Computed values

pristine m-ZrO2(-111) surface, band of the Mo-O stretch of O bonded to Mo and two Zr (one mode per cell) at the reacting site after the step MoO2Cl2 → MoO2Cl* + Cl*, cell area 1.3 nm²; PBEsol (remark: not checked against measurements; the product may have lower forms); integrated IR absorption intensity per cell, polarised along the surface normal 37 km/mol
zircon-type HfSiO4, Al-F pair (Al_{Si}–F_{O}), charge +1, spin 1/2, about C1 symmetry, nucleus: Al with 3 O at 1.68 to 1.79 Å and 1 F at 1.73 Å, part of the defect, 1.79 Å from the atom with the most spin; PBEsol on HSE06 geometries (remark: the isotropic part lacks core polarization); isotropic hyperfine parameter a for ²⁷Al -16.6 MHz; b(²⁷Al) = (A∥ − A_iso)/2 0.76 MHz
H-covered Ge(110) with one adatom bound to each topmost Ge, etch step (*Ge)(*GeH)2Ge• + CHF3(g) → (*Ge)(*GeH)2GeF + CHF2(g) (the dangling bond taking F from CHF3), 1.36 nm² surface cell; HSE06-D3(BJ)//r2SCAN+rVV10 with a ωB97M-V cluster correction (remark: r2SCAN+rVV10 missed its lab check on barriers; semilocal DFT tends to lower or remove radicals' barriers); barrier height ΔE‡ above the adsorbed pre-reaction complex 1.84 eV; energy of the transition state with respect to the infinitely separated reactants 1.69 eV; Ea,rev (from adsorbed products) 1.14 eV; overall activation barrier including desorption (largest uphill energy difference from any state to a later one) 1.84 eV
cubic BN in F-43m, #216, C-O pair (C_{N}–O_{N}), charge +1, spin 1/2, about C1 symmetry, nucleus: N with 4 B at 1.56 to 1.59 Å, 2.5 Å from the atom with the most spin; r2SCAN on HSE06 geometries (remark: in a test radical the isotropic part was over 25% off the all-electron value); a_iso(¹⁴N) 8.49 MHz; axial part b of the ¹⁴N hyperfine interaction (A∥ = a_iso + 2b) 4.01 MHz
zinc-blende SiGe in F-43m, #216, Sb-vacancy pair (Sb_{Si}–V_{Si}), chemically ordered alloy, total spin moment of 1 μ_B in the 0 charge state and 2 μ_B in the -1 charge state; DD-r2SCAN (remark: the same atoms are lower as another defect; the spin is unsure; such values missed their lab check); E_rel (q = 0, from the q = -1 geometry) 0.09 eV; Huang–Rhys S of the final charge state 0 after a vertical transition at the geometry of charge state -1 7.9; effective mode energy in charge state 0, one-dimensional 0/-1 configuration coordinate 12 meV; E_rel (q = -1, from the q = 0 geometry) 0.10 eV; Huang–Rhys S of the final charge state -1 after a vertical transition at the geometry of charge state 0 8.7; effective mode energy in charge state -1, one-dimensional 0/-1 configuration coordinate 12 meV
reaction Sc(Me-amd)Cp2* → Sc(cyclo[CCHCHCHCH])(Me-amd)(Cp)* + H* on Al/Sc-terminated Al3Sc(111) precovered with 2.5 CH3CH(CH2)CH3 per nm², 2.03 nm² cell, Me-amd: N,N'-dimethylacetamidinate; harmonic transition-state theory on rev-vdW-DF2 (remark: this method missed its lab check on clean surfaces' barriers; may be too fast, as any rise to the separated fragments isn't counted); base-10 logarithm of the forward reaction rate constant in s⁻¹ at 200 °C 0.5; base-10 logarithm of the forward reaction rate constant in s⁻¹ at 300 °C 2.8; base-10 logarithm of the forward reaction rate constant in s⁻¹ at 400 °C 4.3
amorphous 3:2:1 indium-gallium-zinc oxide, Zn atom (bonded to 4 O; 2.91 Å from the defect) at interstitial H (charge +1; as a hydroxyl; nearest metals Ga at 2.4 Å, Zn at 2.5 Å, Ga at 2.8 Å, Zn at 2.9 Å and Ga at 3.1 Å); r2SCAN (remark: not checked against measurements; a learned potential made the glass; without the cell's charged background, about 0.2 eV higher per unit of positive charge; with the core hole its sign may differ); Zn 1s BE shift (initial state only) vs. mean Zn BE of the defect-free film -0.08 eV; Zn 1s binding energy shift in the initial-state approximation, relative to the same atom without the defect 0.15 eV
alpha-cristobalite SiO2 (101) surface carrying 4.9 × 10¹⁴ single silanols/cm², band of the bend of OH bonded to Si (mixed with the Si-O stretch of OH bonded to Si; motion of the slab's own bonds; 2 modes per cell) at the reacting site after the step O-MoOCl3* + H → O-MoOCl2* + HCl (earlier: MoOCl4 binds at O-H and loses Cl as HCl), cell area 1.6 nm²; rev-vdW-DF2 (remark: such values missed their lab check in r2SCAN+rVV10; the product may have lower forms); ω_harm (intensity-weighted mean) 893 1/cm
Nb, Mg–vacancy pair (Mg_{Nb}–V_{Nb}), in the energetically most favorable arrangement on its migration route; PBEsol (remark: a rival form or path lies close; this method missed its lab check); trace of the relaxation volume tensor -5.7 Å^3
acidic Si–O hydrolysis (cluster: SiF3-OSiH3, model for: SiO2, etchant: aq. H3O⁺), 4 extra explicit H2O, [etchant] = 1 M, associative pathway; ωB97M-V/SMD//B3LYP-D4 (remark: this method missed its lab check; probably too high, as the hydronium must stay beside the bond); G(reactant complex) − G(separated reactants) at 25 °C 27.6 kJ mol⁻¹; free energy of the Si–O bond-forming transition state TS1 relative to the isolated reactants at 25 °C 40.0 kJ mol⁻¹; relative Gibbs energy of intermediate 1 (adduct, 25 °C, separated reactants = 0) 35.0 kJ mol⁻¹; free energy at 25 °C of the second activated complex (2 hydrogen transfers) relative to the sum of the individual reactant free energies 55.8 kJ mol⁻¹; second-intermediate free energy referenced to the free reactants (adduct, 25 °C) 42.0 kJ mol⁻¹; Gibbs free energy of TS3 (Si-O bond cleavage) relative to the separated reactants at 25 °C 48.2 kJ mol⁻¹
gas-phase dissociative ionization e⁻ + Mg(NEtMe)2 → Mg(NEtMe) + NEtMe⁺ (rearranged) + 2 e⁻; PBE0-D3(BJ)//ωB97X-D3(BJ) (remark: not checked against measurements); thermochemical threshold at 0 K 8.06 eV
W in Im-3m, solute Mn on the (110) surface, unreconstructed, with the step along [1-11], on the vicinal (5 4 -1) surface with terraces 11.6 Å wide, one Mn per 8.2 Å of step, relative to Mn in place of a top-layer W atom in the terrace's middle; PBEsol (remark: not checked against measurements); relative energy of the solute on a step-edge W lattice site -0.30 eV; site energy for substitution of a top-layer W atom at the foot of the step 0.42 eV; site energy as a step-attached adatom (extra W atom referenced to the bulk) -0.16 eV; relative energy of the adatom-on-terrace configuration (additional W atom taken at the bulk energy per atom) 0.54 eV
clean Si(001)-(2×1) with a top layer of Sb, neutral S atom on Si's site, 2.36 nm² surface cell; RPBE//r2SCAN+rVV10 (remark: r2SCAN+rVV10 missed its lab check; includes a rearrangement of the surface; may include the trapping of the dopant's carrier); E_seg(9→3), inter-row site, negative = favourable -0.09 eV; layer-9-to-layer-3 segregation energy, beneath-dimer-row position, negative values favour segregation -0.25 eV
O vacancy near the interface of SiO2 on Si0.75Ge0.25(110) strained to Si, interface 1, depth 5.1 Å into a-SiO2, 2 silicon neighbors; HSE06 (remark: one site in one model; one charge is only metastable; its rebonding leaves an atom further out short of a bond; the defect moves or rebonds away from this site; not converged with the cell's size; this method missed its lab check; includes rebonding); configuration-coordinate difference ΔQ between the +2 and 0 charge states 13.3 amu^½ Å
polar orthorhombic (Pca21) HfO2 with Al on 12.5% of the cation sites and compensating vacancies on 3.12% of the O sites, clamped to the polar phase's (001) plane at 0% biaxial strain, in its own lowest orientation, one quasi-random Hf28Al4O62 cell; LDA (remark: not checked against measurements); calculated band gap (counting any defect levels) 3.81 eV
amorphous Ga-Zn oxide (Ga:Zn = 2:1), O atom (neighbours Ga at 1.82 Å (which has 4 O), Ga at 1.84 Å (4 O), Zn at 2.05 Å (4 O)), defect-free, quenched sample 4; LAK ΔSCF on r2SCAN geometries (remark: not checked against measurements; a learned potential made the glass); ΔBE(O 1s) relative to the O mean in the defect-free film -0.06 eV